The reaction F* + H* → HF (ligand's removal by adsorbed hydrogen; following HF → F* + H*) on bare Ir(111) facet (1.02 nm² cell) was studied in RPBE//r²SCAN+rVV10 (remark: not checked against measurements), where its reaction energy to the separated products equals -0.33 eV, its reaction energy, final state = products on the surface before desorption equals -0.23 eV and its desorption energy of the volatile product equals -0.11 eV.
The reaction H* + H* → H2(g) (recombinative desorption) at an atom of a step's edge and a top atom bonded to it (Si-H and C-H) on H-covered 4H-SiC(000-1) surface with steps one bilayer high (2.62 nm² cell) was studied in RPBE//r²SCAN+rVV10 (remark: not checked against measurements), where its reaction energy to the separated products equals 2.53 eV, its reaction energy, final state = products on the surface before desorption equals 2.58 eV and its desorption energy of the volatile product equals -0.05 eV.